{"formula": "AuCu₂AsSe₄", "sg": "P4̄2m", "xc": "DFT (r2SCAN)", "average volume per atom [Å^3/atom]": 20.9}